monoclinic barium bismuthate (C2/m, monoclinic), N(O) (3-fold site), with 16.7% nitrogen
functional: PBE+D3
density of electronic states g(E) within roughly 0.4 eV on either side of the Fermi level: 0.152 states/eV per atom

TiPtSe4 (P-3m1, trigonal), neutral V(Se) (next to 3 Ti), cell size N_atoms = 24
functional: rVV10
density of electronic states g(E) within roughly 0.4 eV on either side of the Fermi level: 0.452 states/eV per atom

NbWO4 (F222, orthorhombic)
functional: r²SCAN
density of electronic states g(E) within roughly 0.4 eV on either side of the Fermi level: 0.227 states/eV per atom

WAs (P63mc, hexagonal)
functional: r²SCAN+rVV10
density of electronic states g(E) within roughly 0.4 eV on either side of the Fermi level: 0.924 states/eV per atom

HfZr3CN3 (I4mm, tetragonal), O(N) (next to 1 Hf and 5 Zr), with 8.33% oxygen
functional: GGA-PBEsol
density of electronic states g(E) within roughly 0.4 eV on either side of the Fermi level: 0.267 states/eV per atom

Re2C (P63/mmc, hexagonal), neutral V(Re), cell size N_atoms = 24
functional: GGA-PBE
density of electronic states g(E) within roughly 0.4 eV on either side of the Fermi level: 0.393 states/eV per atom

MoB (I41/amd), (110) surface, 4.4 Å film
functional: r²SCAN
density of electronic states g(E) within roughly 0.4 eV on either side of the Fermi level: 0.478 states/eV per atom

Te3Se (Im-3m, cubic)
functional: PBE+D3
density of electronic states g(E) within roughly 0.4 eV on either side of the Fermi level: 0.563 states/eV per atom

Sr2Sc2CAs2 (P-6m2), neutral Sc vacancy (6-fold site), 28-atom cell
functional: r²SCAN
density of electronic states g(E) within roughly 0.4 eV on either side of the Fermi level: 0.467 states/eV per atom

Li2Si (R-3m, rhombohedral), neutral V(Li) (13-fold site), cell size N_atoms = 24
functional: r²SCAN
density of electronic states g(E) within roughly 0.4 eV on either side of the Fermi level: 0.175 states/eV per atom

NiSbTe4 (P2/m, monoclinic), neutral Sb(Ni), cell size N_atoms = 24
functional: GGA-PBE
density of electronic states g(E) within roughly 0.4 eV on either side of the Fermi level: 0.566 states/eV per atom

ordered Hf0.75Ti0.25N (Pm-3m, cubic)
functional: GGA-PBE
density of electronic states g(E) within roughly 0.4 eV on either side of the Fermi level: 0.376 states/eV per atom

ordered GaSb0.75P0.25 (P-43m, cubic)
functional: DFT-LDA
density of electronic states g(E) within roughly 0.4 eV on either side of the Fermi level: 0.056 states/eV per atom
highest Γ-point phonon frequency of the simulation cell: 316.8 cm-1

ordered TiW0.5Mo0.5Si2 (Pmm2, orthorhombic), Pb(Ti) (next to 6 Si, 2 Ti and 4 W), 1 out of 8
functional: AM05
density of electronic states g(E) within roughly 0.4 eV on either side of the Fermi level: 0.506 states/eV per atom

rock salt nickel oxide
functional: DFT-LDA
density of electronic states g(E) within roughly 0.4 eV on either side of the Fermi level: 1.119 states/eV per atom
maximum local spin moment: 0.000 μ_B
observed: ordered moment = 2 μB (rock salt, for Ni)

infinite-layer CaCuO2, Y(Ca), 1 out of 8
functional: WC
density of electronic states g(E) within roughly 0.4 eV on either side of the Fermi level: 0.173 states/eV per atom

PdTeSe (P3m1, trigonal)
functional: GGA-PBEsol
density of electronic states g(E) within roughly 0.4 eV on either side of the Fermi level: 0.415 states/eV per atom

V4Co2Ni2Si3Ge (Fmm2)
functional: BLYP
remark: doubtful
density of electronic states g(E) within roughly 0.4 eV on either side of the Fermi level: 0.694 states/eV per atom
spin polarization near EF: 58.42 %

CuZnS2 (P-4m2, tetragonal)
functional: r²SCAN
density of electronic states g(E) within roughly 0.4 eV on either side of the Fermi level: 0.556 states/eV per atom

Ge11C (P3m1, trigonal), neutral V(Ge) (site 6 of 11), cell size N_atoms = 36
functional: GFN1-xTB (tight binding)
density of electronic states g(E) within roughly 0.4 eV on either side of the Fermi level: 0.280 states/eV per atom

ordered Hf0.5Ti0.5Si2 (C2/m, monoclinic), Al(Si) (next to 3 Hf, 4 Si and 1 Ti), with 12.5% aluminum
functional: GGA-PBEsol
density of electronic states g(E) within roughly 0.4 eV on either side of the Fermi level: 0.257 states/eV per atom

chi-WCo3
functional: AM05
remark: doubtful: the average over energy may be far from the value at the Fermi level itself, and can even change the other way
density of electronic states g(E) within roughly 0.4 eV on either side of the Fermi level: 0.930 states/eV per atom

γ-nickel, neutral H(i), cell size N_atoms = 27
functional: DFT-LDA
density of electronic states g(E) within roughly 0.4 eV on either side of the Fermi level: 1.453 states/eV per atom
spin polarization near EF: -61.47 %
total magnetization of the cell: 15.61 μ_B
maximum local spin moment: 0.612 μ_B

TiMoN (I-4m2, tetragonal), +0.8% biaxial strain in the (001) plane
functional: WC
density of electronic states g(E) within roughly 0.4 eV on either side of the Fermi level: 0.637 states/eV per atom